First-principles data

- NaTl₂GdF₆ [I4/m]: r2SCAN meta-GGA electron band mass 0.51 m0